Task: estimate the SOGGA result for a trigonal AtCoO6Pb(11-20) slab [P312] (5.2 Å slab).
Answer: calculated band gap Eg 0.15 eV

Task: estimate the r2SCAN result for hexagonal Ni2SrZn3 [P6/mmm].
Answer: calculated band gap Eg 0.00 eV

Q: What does HSE06 give for an orthorhombic Ga4InP4Sb(100) slab [Imm2] (7.9 Å slab)?
A: The calculated band gap Eg is 1.80 eV.

Task: estimate the HSE06 result for the (001) surface of MgB2C2 [Pnnm] (9.7 Å film).
Answer: calculated band gap Eg 2.10 eV